Computed values

r2SCAN+rVV10 run on Br3CoK (No. 194), treated as non-magnetic (remark: doubtful: it includes the strain energy of another functional's geometry) finished: energy relative to the ferromagnetically initialized state = 1125 meV per Co atom
DFT (r2SCAN) run on Co2LaP (No. 65), treated as non-magnetic (remark: doubtful: it includes the strain energy of another functional's geometry) finished: energy relative to the ferromagnetically initialized state = 22.77 meV per Co atom
BEEF-vdW run on B2Co4Nb (No. 65), treated as non-magnetic (remark: doubtful: it includes the strain energy of another functional's geometry) finished: energy relative to the ferromagnetically initialized state = 20.94 meV per Co atom
vdW-DF run on RbCoBiCl6 (P312), no spin (remark: doubtful: it relaxed to a cell whose proportions differ from the given one's by over 8%) finished: energy relative to the ferromagnetically initialized state = 851.2 meV per Co atom